Simulation summary

[BLYP] WSeTe, nanosheet, bilayer, 180° twist, Te on top of Se (remark: doubtful): electron affinity χ = 4.37 eV